Simulation summary

GaScN2 (space group P4/mmm, #123), on the lattice of GaAlN2
functional: DFT-PBE
average nearest-neighbor distance ⟨d_NN⟩: 2.089 Å
average nearest-neighbor distance at the 6-coordinate Sc site: 2.089 Å

magnesium selenide (space group P6_3mc, #186), +3.6% shear strain between [11-20] and [1-100]
functional: DFT-PBE
average nearest-neighbor distance ⟨d_NN⟩: 2.589 Å
min. Mg–1NN distance: 2.586 Å
d_max from Mg to its first coordination shell: 2.603 Å

rock-salt magnesium telluride, +2% uniaxial strain along [111], other dimensions held
functional: PBE+D3(BJ)
average nearest-neighbor distance ⟨d_NN⟩: 2.956 Å
min. Te–1NN distance: 2.956 Å
d_max from Te to its first coordination shell: 2.956 Å

anti-Ruddlesden-Popper Sr4Sb2O (space group I4/mmm), +6.75% shear strain between [100] and [001]
functional: DFT-PBEsol
average nearest-neighbor distance ⟨d_NN⟩: 2.831 Å
min. O–1NN distance: 2.469 Å
d_max from O to its first coordination shell: 2.470 Å

GeSSe, two-dimensional (2D) nanosheet, +0.8% biaxial strain in its plane
functional: DFT-PBEsol
remark: doubtful: the cell may not be fully relaxed
average nearest-neighbor distance ⟨d_NN⟩: 2.470 Å
geometric thickness (center to center of the outermost atoms): 2.879 Å

InAlO3 (space group R-3c, #167), on the lattice of LaAlO3
functional: DFT-PBEsol
average nearest-neighbor distance ⟨d_NN⟩: 2.000 Å
average nearest-neighbor distance at the 12-coordinate In site: 2.702 Å

monoclinic tungstia (space group P2_1/c, #14), +1.6% uniaxial strain along [001], other dimensions held
functional: DFT-PBE
remark: doubtful: a control may not isolate what it is meant to, or may not be quite as described
average nearest-neighbor distance ⟨d_NN⟩: 1.819 Å
min. O–1NN distance: 1.776 Å
d_max from O to its first coordination shell: 1.918 Å

AlB2N3 (space group Cm, #8), +2% uniaxial strain along [001], other dimensions held
functional: DFT-PBE
average nearest-neighbor distance ⟨d_NN⟩: 1.557 Å
min. B–1NN distance: 1.490 Å
d_max from B to its first coordination shell: 1.505 Å